First-principles data

r²SCAN+U run on F2O4V3 (Pmn21) finished: hole effective mass along b = 2.8 m₀, m*_h,a = 3.8 m₀, hole effective mass along the c axis = 7.8 m₀
r²SCAN run on CHfRu3 (Pm-3m) finished: K_0 = 285 GPa
r²SCAN shifted to the HSE06 gap run on Lu3AlO6 (Cmc21) finished: zero-frequency electronic refractive index = 1.91, optical dielectric constant = 3.64, n(589 nm) = 1.93, optical anisotropy Δn in the long-wavelength limit = 0.017, birefringence (λ = 589 nm) = 0.018, Abbe value = 54
r²SCAN run on Ga2Ta (Cmcm) finished: formation energy = -0.23 eV/atom